{"compound": "Mn16SnGe", "space_group": "C2/m, no. 12", "system": "+3.6% uniaxial strain along [010], other dimensions held", "method": "r²SCAN", "avg. NN distance rNN [Å]": 2.337, "minimum first-shell coordination distance d_min of Ge [Å]": 2.562, "longest Ge bond length in the first coordination shell [Å]": 2.682}
{"compound": "Ba5Ga5Sn", "space_group": "P-6m2, no. 187", "system": "+3.6% biaxial strain in the (0001) plane, other dimensions held", "method": "r²SCAN", "avg. NN distance rNN [Å]": 3.159, "minimum first-shell coordination distance d_min of Ba [Å]": 3.551, "longest Ba bond length in the first coordination shell [Å]": 4.592}
{"compound": "RaCrS2", "space_group": "P4/nmm, no. 129", "system": "+4.5% biaxial strain in the (001) plane, other dimensions held", "method": "GGA-PBEsol", "avg. NN distance rNN [Å]": 2.612, "minimum first-shell coordination distance d_min of Ra [Å]": 3.193, "longest Ra bond length in the first coordination shell [Å]": 3.973}
{"compound": "GeTeS4", "space_group": "P2/m, no. 10", "system": "on the lattice of SnTeS4", "method": "r2SCAN+D3(BJ)", "avg. NN distance rNN [Å]": 2.493, "average nearest-neighbor distance at the 6-coordinate Ge site [Å]": 2.473}
{"compound": "stannite Cu2HgSnSe4", "system": "+2% biaxial strain in the (001) plane, other dimensions held", "method": "r²SCAN", "avg. NN distance rNN [Å]": 2.509, "minimum first-shell coordination distance d_min of Cu [Å]": 2.456, "longest Cu bond length in the first coordination shell [Å]": 2.456}
{"compound": "Pb3ZnSe2Te2", "space_group": "Pmm2, no. 25", "method": "r²SCAN", "avg. NN distance rNN [Å]": 2.780, "a-axis lattice constant [Å]": 4.370, "lattice constant b [Å]": 11.99, "cell parameter along the c axis [Å]": 4.759, "average nearest-neighbor distance at the 4-coordinate Pb site [Å]": 3.095}
{"compound": "Fe7Mn3", "space_group": "P3m1, no. 156", "system": "+4.5% shear strain between [0001] and [11-20]", "method": "r²SCAN", "avg. NN distance rNN [Å]": 2.349, "minimum first-shell coordination distance d_min of Mn [Å]": 2.356, "longest Mn bond length in the first coordination shell [Å]": 2.553}
{"compound": "BaTi2InO6", "space_group": "Cm, no. 8", "system": "on the lattice of BaTi2AlO6", "method": "r²SCAN", "avg. NN distance rNN [Å]": 1.955, "average nearest-neighbor distance at the 6-coordinate In site [Å]": 2.095}
{"compound": "HfV3Al2C2", "space_group": "P3m1, no. 156", "system": "on the lattice of HfV3In2C2", "method": "r²SCAN", "avg. NN distance rNN [Å]": 2.296, "average nearest-neighbor distance at the 12-coordinate Al site [Å]": 3.011}
{"compound": "TiTaCr2C4", "space_group": "R-3m", "system": "on the lattice of ZrTaCr2C4", "method": "GGA-PBEsol", "avg. NN distance rNN [Å]": 2.141, "average nearest-neighbor distance at the 6-coordinate Ti site [Å]": 2.191}
{"compound": "NbZrW2C4", "space_group": "P2/m, no. 10", "system": "on the lattice of HfZrW2C4", "method": "r²SCAN", "avg. NN distance rNN [Å]": 2.222, "average nearest-neighbor distance at the 6-coordinate Nb site [Å]": 2.274}
{"compound": "NiRu", "space_group": "Pm-3m, no. 221", "system": "on the lattice of NiFe", "method": "GGA-PBEsol", "avg. NN distance rNN [Å]": 2.432, "average nearest-neighbor distance at the 8-coordinate Ru site [Å]": 2.432}
{"compound": "SrCo3V4O12", "space_group": "Im-3, no. 204", "system": "on the lattice of CaCo3V4O12", "method": "r²SCAN", "avg. NN distance rNN [Å]": 1.974, "average nearest-neighbor distance at the 12-coordinate Sr site [Å]": 2.614}
{"compound": "Ga4NP2As", "space_group": "P3m1, no. 156", "system": "on the lattice of Al4NP2As", "method": "r²SCAN", "avg. NN distance rNN [Å]": 2.216, "mean first-shell distance at the Ga site [Å]": 2.280}
{"compound": "NaBa3Ta2O9", "space_group": "P-3m1, no. 164", "system": "+1.8% shear strain between [1-100] and [11-20]", "method": "r²SCAN", "avg. NN distance rNN [Å]": 2.168, "minimum first-shell coordination distance d_min of Na [Å]": 2.253, "longest Na bond length in the first coordination shell [Å]": 2.289}
{"compound": "Pd2Cu13", "space_group": "P-1, no. 2", "system": "+3% biaxial strain in the (001) plane, other dimensions held", "method": "r²SCAN", "avg. NN distance rNN [Å]": 2.553, "minimum first-shell coordination distance d_min of Cu [Å]": 2.542, "longest Cu bond length in the first coordination shell [Å]": 2.768}
{"compound": "Sr2IrInO6", "space_group": "C2/m", "system": "+1.5% biaxial strain in the (001) plane, other dimensions held", "method": "r²SCAN", "avg. NN distance rNN [Å]": 2.111, "minimum first-shell coordination distance d_min of In [Å]": 2.157, "longest In bond length in the first coordination shell [Å]": 2.170}
{"compound": "RhNiPt2Al4", "space_group": "Imm2, no. 44", "system": "-2.4% uniaxial strain along [010], other dimensions held", "method": "r²SCAN", "avg. NN distance rNN [Å]": 2.548, "minimum first-shell coordination distance d_min of Al [Å]": 2.514, "longest Al bond length in the first coordination shell [Å]": 3.157}
{"compound": "Nb15V", "space_group": "Cmmm, no. 65", "system": "+4.5% shear strain between [001] and [100]", "method": "r²SCAN", "avg. NN distance rNN [Å]": 2.772, "minimum first-shell coordination distance d_min of V [Å]": 2.735, "longest V bond length in the first coordination shell [Å]": 2.851}
{"compound": "scheelite-type PbWO4", "space_group": "I41/a", "system": "+1% uniaxial strain along [001], other dimensions held", "method": "HSE", "avg. NN distance rNN [Å]": 1.931, "minimum first-shell coordination distance d_min of O [Å]": 1.787, "longest O bond length in the first coordination shell [Å]": 1.787}
{"compound": "CoAuCu3In", "space_group": "P3m1, no. 156", "system": "on the lattice of PdAuCu3In", "method": "r²SCAN", "avg. NN distance rNN [Å]": 2.596, "average nearest-neighbor distance at the 14-coordinate Co site [Å]": 2.829}
{"compound": "TlRhSe2", "space_group": "R-3m, no. 166", "system": "on the lattice of KRhSe2", "method": "GGA-PBEsol", "avg. NN distance rNN [Å]": 2.686, "average nearest-neighbor distance at the 6-coordinate Tl site [Å]": 3.194}
{"compound": "chalcopyrite AgGaSe2", "system": "+0.75% shear strain between [110] and [001]", "method": "HSE", "avg. NN distance rNN [Å]": 2.483, "minimum first-shell coordination distance d_min of Ag [Å]": 2.661, "longest Ag bond length in the first coordination shell [Å]": 2.667}
{"compound": "WSBr4", "space_group": "P-1, no. 2", "system": "on the lattice of WSCl4", "method": "r2SCAN+D3(BJ)", "avg. NN distance rNN [Å]": 2.327, "mean first-shell distance at the Br site [Å]": 2.448}